crystal; symmetry; method; remark; energy of mixing from CsHgBrI2 and CsHgBrCl2 in the P21/m structure [meV/atom]
Cs2Hg2Br2ICl3; Pm; DFT-LDA; doubtful: it includes the strain energy of another functional's geometry; 3.941
ordered CsHgBrI1.5Cl0.5; Pm; HSE06 hybrid DFT; doubtful: it relaxed to a cell whose proportions differ from the given one's by over 8%; 2.473